## GaBAs2 in R3m, biaxial ε∥ = -1.5%, (0001) plane
PBE+D4 results
volume: 17.7 Å³/atom

## ordered K2Se0.25S0.75 in Pm-3m
PET-OMAD-S (machine-learned potential) results
volume: 33.8 Å³/atom